WC gives a Se dopant on a N site (site 3 of 4) in GeN4Si2 (#11) (substitution level 1/16) a net spin magnetisation per cell of 0.996 Bohr magnetons and a maximum site-projected spin moment of 0.338 Bohr magnetons. LDA gives neutral interstitial N in GeN2Zn (#160) (calculated in a cell of 28 atoms) (remark: doubtful: the moment doesn't fit the electron count, so bands are partly filled on this k-mesh) a net spin magnetisation per cell of 0.557 Bohr magnetons and a maximum site-projected spin moment of 0.136 Bohr magnetons. PBEsol predicts that Se substituting for Cl in matlockite-type BaFCl (P4/nmm) (1 in 8) has a net spin magnetisation per cell of 0.998 Bohr magnetons and a maximum site-projected spin moment of 0.484 Bohr magnetons. PBE gives Si substituting for P (next to 1 Al and 3 Ga) in GaAl2P3 (P3m1) (8.33% Si) (remark: doubtful: the moment doesn't fit the electron count, so bands are partly filled on this k-mesh) a net spin magnetisation per cell of 0.554 Bohr magnetons and a maximum site-projected spin moment of 0.080 Bohr magnetons. PBE predicts that a neutral vacancy on the Si sublattice in GeO4Si (#113) (calculated in a cell of 24 atoms) (remark: doubtful: the moment doesn't fit the electron count, so bands are partly filled on this k-mesh) has a net spin magnetisation per cell of 3.664 Bohr magnetons and a maximum site-projected spin moment of 0.546 Bohr magnetons. revPBE gives a Hg dopant on an Al site in AlGa2InO6 (#146) (substitution level 1/4) a net spin magnetisation per cell of 1 Bohr magnetons and a maximum site-projected spin moment of 0.118 Bohr magnetons. LDA predicts that a Pb dopant on an In site (next to 1 As and 3 P) in Al2As3In3P2 (#8) (substitution level 1/9) (remark: doubtful) has a net spin magnetisation per cell of 0.332 Bohr magnetons and a maximum site-projected spin moment of 0.035 Bohr magnetons. PBEsol predicts that an As dopant on a Te site in wurtzite MgTe (#186) (substitution level 1/18) (remark: doubtful) has a net spin magnetisation per cell of 0.257 Bohr magnetons and a maximum site-projected spin moment of 0.054 Bohr magnetons. r2SCAN+rVV10 gives an In dopant on a Ge site (site 2 of 3) in BrGe3I5 (#156) (In doping level: 16.7%) (remark: doubtful) a net spin magnetisation per cell of 0.278 Bohr magnetons and a maximum site-projected spin moment of 0.089 Bohr magnetons. LDA gives a neutral Si vacancy (site 11 of 11) in GeSi11 (Cm) (36-atom cell) (remark: doubtful) a net spin magnetisation per cell of 0.461 Bohr magnetons and a maximum site-projected spin moment of 0.087 Bohr magnetons. r2SCAN predicts that a Ti dopant on a Ta site (site 2 of 2) in LuO8Ta2Y (#3) (substitution level 1/4) has a net spin magnetisation per cell of 1 Bohr magnetons and a maximum site-projected spin moment of 0.128 Bohr magnetons. PBE predicts that Sn substituting for As in wurtzite AlAs (P63mc) (1 in 18) (remark: doubtful) has a net spin magnetisation per cell of 0.500 Bohr magnetons and a maximum site-projected spin moment of 0.068 Bohr magnetons. LDA predicts that a neutral vacancy on the W sublattice (next to 6 S) in SSeW (#187) (calculated in a cell of 24 atoms) (remark: doubtful) has a net spin magnetisation per cell of 0.239 Bohr magnetons and a maximum site-projected spin moment of 0.025 Bohr magnetons. PBEsol gives a neutral vacancy on the C sublattice (next to 4 Ge) in C2GeSi (#156) (calculated in a cell of 32 atoms) (remark: doubtful) a net spin magnetisation per cell of 0.438 Bohr magnetons and a maximum site-projected spin moment of 0.066 Bohr magnetons. PBE gives a Mg dopant on a Li site in Ba3H12Li2Na2Sr (#115) (substitution level 1/4) (remark: doubtful) a net spin magnetisation per cell of 0.330 Bohr magnetons and a maximum site-projected spin moment of 0.019 Bohr magnetons. MS2 predicts that Ba substituting for Rb in RbCl (Cmmm) (under -1.2% of biaxial strain in the (110) plane, 25% Ba) (remark: doubtful) has a net spin magnetisation per cell of 0.966 Bohr magnetons. r2SCAN predicts that a Cd dopant on an In site in In2N5Sc3 (#12) (Cd doping level: 12.5%) (remark: doubtful) has a net spin magnetisation per cell of 0.000 Bohr magnetons and a maximum site-projected spin moment of 0.000 Bohr magnetons. r2SCAN gives a Bi dopant on a Si site (site 1 of 3) in Ge2N8Si3Sn (#6) (substitution level 1/6) (remark: doubtful) a net spin magnetisation per cell of 0.500 Bohr magnetons and a maximum site-projected spin moment of 0.093 Bohr magnetons. PBEsol gives Cd substituting for Sc (site 1 of 2) in Sc2TaNbO8 (P2) (1 in 4) a net spin magnetisation per cell of 0.999 Bohr magnetons and a maximum site-projected spin moment of 0.155 Bohr magnetons. WC gives a Li dopant on a Ni site in NiO (#166) (substitution level 1/14) a net spin magnetisation per cell of 1 Bohr magnetons and a maximum site-projected spin moment of 1.322 Bohr magnetons. revPBE+D3(BJ) predicts that a neutral As vacancy in Al2AsSb (R3m) (28-atom cell) (remark: doubtful: the moment doesn't fit the electron count, so bands are partly filled on this k-mesh) has a net spin magnetisation per cell of 0.629 Bohr magnetons and a maximum site-projected spin moment of 0.149 Bohr magnetons. PBE+U gives a Mn dopant on a Zn site (site 3 of 3) in Mg2O5Zn3 (#160) (Mn doping level: 11.1%) a net spin magnetisation per cell of 5 Bohr magnetons and a maximum site-projected spin moment of 4.601 Bohr magnetons. PBE predicts that Bi substituting for Mg in MgF2 (Imma) (1 in 8) has a net spin magnetisation per cell of 1 Bohr magnetons and a maximum site-projected spin moment of 0.435 Bohr magnetons. PBE gives a neutral vacancy on the In sublattice (next to 2 N and 2 P) in AlIn3NP3 (#38) (calculated in a cell of 32 atoms) (remark: doubtful: the moment doesn't fit the electron count, so bands are partly filled on this k-mesh) a net spin magnetisation per cell of 1.389 Bohr magnetons and a maximum site-projected spin moment of 0.437 Bohr magnetons. PBE predicts that a neutral Ti vacancy in Ba2TiO4 (I4/mmm) (35-atom cell) has a net spin magnetisation per cell of 4.001 Bohr magnetons and a maximum site-projected spin moment of 0.492 Bohr magnetons. r2SCAN gives a Hf dopant on an Y site in AlO3Y (#155) (substitution level 1/8) a net spin magnetisation per cell of 0.999 Bohr magnetons and a maximum site-projected spin moment of 0.435 Bohr magnetons. PBE gives a neutral vacancy on the Al sublattice in alpha-AlLiO2 (calculated in a cell of 64 atoms) a net spin magnetisation per cell of 3 Bohr magnetons and a maximum site-projected spin moment of 0.367 Bohr magnetons. LDA gives O substituting for N (site 1 of 8) in Ge2SiN4 (Pm) (1 in 16) (remark: doubtful: the moment doesn't fit the electron count, so bands are partly filled on this k-mesh) a net spin magnetisation per cell of 0.544 Bohr magnetons and a maximum site-projected spin moment of 0.147 Bohr magnetons. PBE+D3(BJ) predicts that a Bi dopant on a Mo site (site 1 of 3) in Mo2SSe3 (#187) (substitution level 1/12) (remark: doubtful) has a net spin magnetisation per cell of 0.484 Bohr magnetons and a maximum site-projected spin moment of 0.169 Bohr magnetons. r2SCAN predicts that a Cd dopant on a Tl site (next to 1 As and 3 P) in AlAsPTl (#160) (substitution level 1/8) (remark: doubtful) has a net spin magnetisation per cell of 0.378 Bohr magnetons and a maximum site-projected spin moment of 0.037 Bohr magnetons. r2SCAN+rVV10 predicts that a neutral vacancy on the Cr sublattice (4-fold site) in Cr2F5 (#15) (calculated in a cell of 28 atoms) has a net spin magnetisation per cell of 22 Bohr magnetons and a maximum site-projected spin moment of 3.051 Bohr magnetons. r2SCAN gives a neutral V interstitial in Ti3VO8 (P1) (36-atom cell) a net spin magnetisation per cell of 8 Bohr magnetons and a maximum site-projected spin moment of 1.744 Bohr magnetons.